Within DFT (PBE), CrFe4B2Si (I4/mcm, tetragonal) (at 2.5 GPa) is found to have a density of states within about 0.4 eV of the Fermi energy of 0.922 states/eV per atom, a spin polarisation near the Fermi level of -16.61 % and a maximum site-projected spin moment of 1.339 Bohr magnetons.
Ir2Co3Si10 (R-3m, rhombohedral) was studied in DFT (r2SCAN), where its density of states within about 0.4 eV of the Fermi energy equals 0.303 states/eV per atom.
Within GFN1-xTB (tight binding), Mo3ReS8 (Imm2) (+0.75% uniaxial strain along [100]) (remark: doubtful: it relaxed to a cell whose proportions differ from the given one's by over 8%) is found to have a density of states within about 0.4 eV of the Fermi energy of 0.227 states/eV per atom, a total energy per atom referenced to zero strain of 0.377 meV atom⁻¹ and a uniaxial stress (tension positive) of 0.833 GPa.
Within rev-vdW-DF2, Al3As2Sb (P2/m, monoclinic) is found to have a density of states within about 0.4 eV of the Fermi energy of 0.396 states/eV per atom.